crystal; system; theory; remark; stable charge state at the Si VBM [e]; thermodynamically stable charge state for E_F at the Si CBM [e]
SiO2 on a Si(111) substrate (model #2); Si dangling bond (backed by three Si, a centre of the Pb family) near the interface, 1.6 Å into the Si from interface 1; TASK; "one site in one model; shallow levels aren't counted"; 0.00; -1